Calculated properties

DFT (PBE) gives Au4Cd (space group R-3m) a density of states within about 0.2 eV of the Fermi level of 0.301 states/eV per atom.